Formula & Symmetry & System & Theory & Remark & Result \\
\hline
Ge$_5$Si$_3$ & R3m, no. 160 & (0001) in-plane biaxial strain of -1.5% & r²SCAN & - & strain energy 6.738 meV/atom; average in-plane stress (tensile positive) -3.261 GPa \\
Pu3Al & P4mm & +3.6% biaxial strain in the (001) plane, other dimensions held & PET-OMat-S (machine-learned potential) & doubtful & strain energy -41.98 meV/atom; average in-plane stress (tensile positive) 0.584 GPa \\
MgVO3 & Cmcm & +2.4% biaxial strain in the (100) plane & MACE-MPA-0 (machine-learned potential) & - & strain energy 11.79 meV/atom; average in-plane stress (tensile positive) 5.236 GPa \\
CdGa$_4$SSb$_4$ & R3m, no. 160 & under uniaxial strain of +2.4% in the [11-20] direction & WC & - & strain energy 3.547 meV/atom; uniaxial tensile stress (negative in compression) 1.672 GPa \\
Sn5Pb3Si2 & Imm2 & -3% biaxial strain in the (010) plane & GGA-PBEsol & doubtful & strain energy 12.51 meV/atom \\
C$_6$H$_9$N$_3$S$_2$ & P2$_1$, no. 4 & (001) in-plane biaxial strain of +3% & PET-OMAD-S+D3(BJ) (machine-learned potential) & - & strain energy 0.907 meV/atom; average in-plane stress (tensile positive) 0.336 GPa \\
Mo$_3$S$_8$Zr & Imm2, no. 44 & (010) in-plane biaxial strain of +1% & GFN1-xTB (tight binding) & doubtful: it relaxed to a cell whose proportions differ from the given one's by over 8% & strain energy 2.032 meV/atom; average in-plane stress (tensile positive) 1.687 GPa \\
Al$_4$CaMg$_4$N$_8$Sr & P1, no. 1 & (001) in-plane biaxial strain of +2.25%, no out-of-plane cell relaxation & SevenNet-l3i5+D3(BJ) (machine-learned potential) & - & strain energy 10.61 meV/atom; average in-plane stress (tensile positive) 5.975 GPa \\
HfCuIr2Co2Al2 & P-4m2 & +3% biaxial strain in the (001) plane, other dimensions held & r²SCAN & doubtful & strain energy 32.67 meV/atom \\
Zr4Au4AlGa3 & P-43m & +2% uniaxial strain along [001] & PET-OMat-S (machine-learned potential) & - & strain energy 2.589 meV/atom; uniaxial tensile stress (negative in compression) 1.971 GPa \\
Ni2Cu4Al & R3m & -0.8% biaxial strain in the (0001) plane & PET-OMat-S (machine-learned potential) & - & strain energy 1.324 meV/atom; average in-plane stress (tensile positive) -2.279 GPa \\
LaPd4Al3 & C2/m & +2% biaxial strain in the (0001) plane, other dimensions held & r²SCAN & doubtful & strain energy 12.06 meV/atom \\
C$_{10}$H$_4$Cl$_5$NO$_2$S & P-1, no. 2 & under uniaxial strain of -1% in the [001] direction & BEEF-vdW & - & strain energy 0.066 meV/atom; uniaxial tensile stress (negative in compression) -0.098 GPa \\
Co$_6$RhRu & Pmm2, no. 25 & (001) in-plane biaxial strain of -1% & PET-OMat-S (machine-learned potential) & - & strain energy 2.757 meV/atom; average in-plane stress (tensile positive) -3.803 GPa \\
CrB-type NbB & Cmcm & -2% uniaxial strain along [100] & PET-OMAD-S (machine-learned potential) & - & strain energy 4.873 meV/atom; uniaxial tensile stress (negative in compression) -7.026 GPa \\
Mg$_4$RbSb$_3$ & P4/mmm, no. 123 & under uniaxial strain of -1% in the [001] direction & PBE0 & - & strain energy 0.275 meV/atom; uniaxial tensile stress (negative in compression) -0.320 GPa \\
CCr$_4$Cu$_2$N & Pmm2, no. 25 & under uniaxial strain of -1.5% in the [001] direction & PET-OMat-S (machine-learned potential) & - & strain energy 1.703 meV/atom; uniaxial tensile stress (negative in compression) -3.428 GPa \\
Cu$_2$Ga$_4$Pd$_2$Y$_3$ & Cm, no. 8 & (001) in-plane biaxial strain of +4.5% & SevenNet-0 (machine-learned potential) & - & strain energy 16.45 meV/atom; average in-plane stress (tensile positive) 3.150 GPa \\
C$_2$H$_6$Hg & P2$_1$/c, no. 14 & shear strain of +3.38% between the [001] and [010] directions & rVV10 & - & strain energy 0.239 meV/atom; shear stress τ 0.240 GPa \\
C18H10Cl2O2S2 & P-1 & +1.5% uniaxial strain along [100] & PET-OMAD-S+D3(BJ) (machine-learned potential) & - & strain energy 0.055 meV/atom; uniaxial tensile stress (negative in compression) 0.078 GPa \\
Nb$_2$Ni$_2$Zn$_3$ & C2/m, no. 12 & under uniaxial strain of -1% in the [010] direction & SevenNet-l3i5 (machine-learned potential) & - & strain energy 0.305 meV/atom; uniaxial tensile stress (negative in compression) -0.662 GPa \\
As$_2$GeTe$_4$ & R-3m, no. 166 & under uniaxial strain of -2% in the [11-20] direction & r²SCAN+rVV10 & - & strain energy 2.856 meV/atom; uniaxial tensile stress (negative in compression) -1.691 GPa \\
CrB-type ScSi & Cmcm, no. 63 & (100) in-plane biaxial strain of +3%, no out-of-plane cell relaxation & PET-OMAD-S (machine-learned potential) & - & strain energy 23.39 meV/atom; average in-plane stress (tensile positive) 6.746 GPa \\
Co$_5$Cu & Cmmm, no. 65 & (100) in-plane biaxial strain of +2.25%, no out-of-plane cell relaxation & r²SCAN & doubtful & strain energy 14.24 meV/atom \\